| crystal | space group | system | functional | remark | result |
|---|---|---|---|---|---|
| monoclinic As2Se3 | P21/c | interstitial Li | r²SCAN+rVV10 | - | Bader charge on Li for defect charge state q = +1 0.89 e |
| (100) LiF surface | - | top Li atom (originally bonded to 5 F) carrying 1 SCH3 (the surface has 1 F fewer), 1.18 nm² cell | r²SCAN+rVV10 | - | q$_{Bader}$(Li) 0.91 e; Q$_{Bader}$(ligands, total) -0.86 e; outward atomic displacement of Li 0.12 Å; shortest bond length between the Li atom and the surface 1.88 Å; remaining back-bond count of the Li atom to the surface 4 |
| stibnite Sb2S3 | Pnma | interstitial Li | r²SCAN+rVV10 | this charge state isn't settled | Bader charge on Li for defect charge state q = -1 0.87 e |